First-principles data

Formula & Symmetry & System & measured & Theory & Remark & Result \\
\hline
rutile CrO2 & P42/mnm & (100) surface, 4.4 Å film & - & PBEsol & - & nearest-neighbor distance averaged over all atoms 1.778 Å; slab thickness between the outermost nuclei 3.858 Å; min. internuclear distance 1.773 Å \\
HfN$_6$Ti$_2$Zr$_3$ & P$\bar{3}$m1 & - & - & RPBE & - & N(E) within ~0.4 eV of E$_F$ 0.342 states/eV per atom \\
ThCr2Si2-type As$_2$BaFe$_2$ & - & (101) face, 7.5 Å slab & - & PBEsol & doubtful: a missing or small moment may come from starting with too little spin, or none & N(E) within ~0.2 eV of E$_F$ 1.307 states/eV per atom \\
LiO & P$\bar{6}$2m & neutral v$_{\mathrm{Li}}$ defect (site 2 of 2), 36-atom cell, Li-rich growth conditions & - & PBE & doubtful: it includes the strain energy of another functional's geometry & E$_f$ 3.09 eV \\
PtSeTe & P3m1 & (11$\bar{2}$0) face, 9.8 Å slab & - & PBEsol & - & specific surface energy 0.94 J/m² \\
CaGeMg & F$\bar{4}$3m & (110) face, 19.2 Å slab & - & PET-OMat-S (machine-learned potential) & - & specific surface energy 0.67 J/m² \\
B$_2$CNi$_2$Y & I4/mmm & (100) face, 3.5 Å slab & - & RPBE & - & electron work function 4.15 eV \\
L12 AuCu$_3$ & Pm$\bar{3}$m & - & a = 3.748 Å (L1_2, 298 K) & PBEsol & - & lattice parameter a 3.711 Å; calculated density 12.59 g/cm^3; nearest-neighbor distance averaged over all atoms 2.624 Å; min. internuclear distance 2.624 Å \\
HgO$_3$Pb & R$\bar{3}$c & N$_{\mathrm{O}}$ defect, dopant: N, 8.33% & - & PBEsol & - & lattice parameter a 5.819 Å; c-axis lattice parameter 14.58 Å; average distance from the dopant site to its 3 nearest neighbors 2.224 Å; change in cell volume per atom 0.679 % \\
Cd$_2$SSe & Pmn2$_1$ & (100) face, 6.2 Å slab & - & LDA & - & IP 6.11 eV \\
CTaW & P3m1 & - & - & AM05 & doubtful: it includes the strain energy of another functional's geometry & formation energy -0.37 eV/atom \\
L12 TiNi3 & Pm-3m & (111) surface, 6.2 Å film & - & LDA & - & electron work function 5.15 eV \\
rock-salt CNb & - & neutral v$_{\mathrm{C}}$ defect, 32-atom cell, Nb-rich growth conditions & - & SCAN & doubtful: it includes the strain energy of another functional's geometry & E$_f$ -1.03 eV \\
AlNaSi & P4/nmm & neutral v$_{\mathrm{Si}}$ defect, 24-atom supercell at +0.75% (001) epitaxial strain & - & SCAN & - & N(E) within ~0.4 eV of E$_F$ 0.171 states/eV per atom \\
Ga$_5$InP$_3$Sb$_3$ & Pm & - & - & PW91 & - & formation energy -0.23 eV/atom \\
HfZrSn2Te8 & - & sheet & - & PBEsol & - & N(E) within ~0.4 eV of E$_F$ 0.398 states/eV per atom \\
BGaP$_2$ & P3m1 & neutral P$_{\mathrm{Ga}}$ defect, simulation box of 36 atoms & - & HSE06@PBE & - & calculated highest occupied to lowest unoccupied eigenvalue gap 0.540 eV \\
BP & I$\bar{4}$m2 & Si$_{\mathrm{B}}$ defect, (001)-oriented, in-plane biaxial strain of +1.5%, 1 of 16 sites doped & - & PBE & - & substitution energy E$_{sub}$ 2.10 eV \\
ClScTe & - & Si$_{\mathrm{Sc}}$ defect in a sheet, with 8.33% silicon and +1% equibiaxial strain in the sheet plane & - & PBEsol & doubtful & EA 4.16 eV \\
ThSi2-type BaGe$_2$ & - & (110) face, 6.7 Å slab & - & PBEsol & - & nearest-neighbor distance averaged over all atoms 2.748 Å; slab thickness between the outermost nuclei 4.970 Å; min. internuclear distance 2.388 Å \\
MgO$_4$Zn$_3$ & Cm & (010) face, 6.5 Å slab & - & PBE0@PBE & - & IP 7.80 eV \\
BaAg2TiS4 & I222 & (010) surface, 3.5 Å film & - & LDA & - & specific surface energy 0.39 J/m² \\
thiospinel LiS$_4$Ti$_2$ & - & neutral Ti$_{\mathrm{Li}}$ defect, 28 atoms per supercell, pure elements as reference & - & PET-OMAD-S (machine-learned potential) & - & E$_f$ 0.91 eV \\
Ag$_2$Nb$_4$O$_{11}$ & R3c & - & - & MACE-MPA-0+D3(BJ) (machine-learned potential) & - & formation energy -2.26 eV/atom \\